DFT results

## ordered Ga0.25Al0.75P (P-43m), point defect Cu_Ga, ordered alloy
DFT-HSE06 results
distance from the Cu atom to its nearest neighbour, P (charge +1): 2.34 Å
displacement of the Cu atom from the lattice site (charge +1): 0.01 Å
distance from the Cu atom to its nearest neighbour, P (charge 0): 2.30 Å
displacement of the Cu atom from the lattice site (charge 0): 0.09 Å
distance from the Cu atom to its nearest neighbour, P (charge -1): 2.33 Å
displacement of the Cu atom from the lattice site (charge -1): 0.01 Å